Simulation summary

Task: estimate the r2SCAN result for an O atom (neighbours Ga at 1.81 Å (which has 4 O), Zn at 1.95 Å (4 O), In at 2.12 Å (4 O); 4.93 Å from the defect) at an O vacancy holding one H (charge 0; as H on metal; the missing O was bonded to 1 In, 1 Ga and 1 Zn; nearest metals Zn at 1.8 Å, In at 2.4 Å, Ga at 2.8 Å, In at 3.2 Å and Zn at 3.4 Å) in amorphous InGaZnO$_{4}$ with a low mass density of 5.53 g cm⁻³ (remark: not checked against measurements; a learned potential made the glass; it may ionize in a larger cell; this form is never the stable one in HSE06).
Answer: isotropic ¹⁷O hyperfine coupling -93.0 MHz, principal ¹⁷O hyperfine value (smallest in size) -79.0 MHz, principal ¹⁷O hyperfine value (middle in size) -79.0 MHz and principal ¹⁷O hyperfine value (largest in size) -121 MHz